{"compound": "4H-BaMnO3", "system": "u: Mn 0", "method": "r2SCAN+U with 0 eV on Mn", "ΔG_O* − ΔG_OH* [eV]": 2.10, "OH adsorption free energy [eV]": 1.12}